Computed values

When the CH<sub>3</sub>CH<sub>2</sub>I adsorbate on Ir(111) precovered with ethylcyclopentadienyl at an areal density of 1.9 nm⁻² (supercell area of 1.61 nm²) is calculated with rev-vdW-DF2 (remark: this method missed its lab check on clean surfaces; the clean surface's cell may differ in width), the E<sub>ads</sub> − E<sub>ads</sub>(clean surface), positive if weaker is 0.24 eV.
We ran rev-vdW-DF2 on MoCp2Cl2 adsorbed on Mo(110) precovered with 9.1 NH per nm² (supercell area of 1.75 nm²) (remark: this method missed its lab check on clean surfaces; the layer rearranges into a higher form than its reference, and a lower one may exist; an adsorbed state may be short-lived; it may split as it lands; the layer has a lower arrangement that the search missed; it binds differently on the clean surface) and found that its E<sub>ads</sub> − E<sub>ads</sub>(clean surface), positive if weaker is 1.73 eV.
When the HCO adsorbate on the Rh(211) slab with a pre-existing adlayer of 1.7 Cp rings/nm² (supercell area of 1.78 nm²) is calculated with rev-vdW-DF2 (remark: this method missed its lab check on clean surfaces; the search may have missed a lower arrangement of the layer; the clean surface's cell may differ in width), the E<sub>ads</sub> − E<sub>ads</sub>(clean surface), positive if weaker is -0.01 eV.
When CHOH adsorbed on Ru(10-15) precovered with 2,4-dimethylpentadienyl at 1.2 per nm² (1.69 nm² cell, dmpd: 2,4-dimethylpentadienyl) is calculated with optB88-vdW//rev-vdW-DF2 (remark: the same calculation in rev-vdW-DF2 missed its lab check on clean surfaces; the clean surface's cell may differ in width), the E<sub>ads</sub> − E<sub>ads</sub>(clean surface), positive if weaker is -0.08 eV.
We ran r2SCAN+rVV10//rev-vdW-DF2 on CH3 adsorbed on Al-terminated RuAl(100) precovered with 1.9 dmbd per nm² (1.61 nm² cell, dmbd: 2,3-dimethylbutadiene) (remark: the same calculation in rev-vdW-DF2 missed its lab check on clean surfaces; the clean surface's cell may differ in width) and found that its E<sub>ads</sub> − E<sub>ads</sub>(clean surface), positive if weaker is 0.03 eV.
When CH<sub>3</sub>-precovered (7.4 nm⁻²), Si-terminated Mo<sub>3</sub>Si(110) with adsorbed MoO<sub>2</sub>Cl<sub>2</sub> (supercell area of 1.35 nm²) is calculated with RPBE//rev-vdW-DF2 (remark: the same calculation in rev-vdW-DF2 missed its lab check on clean surfaces; the surface itself rearranges; the layer rearranges into a higher form than its reference, and a lower one may exist; it may split as it lands; the layer has a lower arrangement that the search missed), the E<sub>ads</sub> − E<sub>ads</sub>(clean surface), positive if weaker is 2.66 eV.
We ran RPBE//rev-vdW-DF2 on SiCl<sub>4</sub> adsorbed on Si-terminated CoSi<sub>2</sub>(111) precovered with 3.4 cyclopentadienyl (Cp) per nm² (supercell area of 1.49 nm²) (remark: the same calculation in rev-vdW-DF2 missed its lab check on clean surfaces; the search may have missed a lower arrangement of the layer; the clean surface's cell may differ in width) and found that its E<sub>ads</sub> − E<sub>ads</sub>(clean surface), positive if weaker is 0.06 eV.
We ran rev-vdW-DF2 on SiH<sub>2</sub>I adsorbed on the Cp-precovered, Co/Si-terminated CoSi(100) surface (1.9 Cp/nm²) (supercell area of 1.56 nm²) (remark: this method missed its lab check on clean surfaces; the clean surface's cell may differ in width) and found that its E<sub>ads</sub> − E<sub>ads</sub>(clean surface), positive if weaker is 0.11 eV.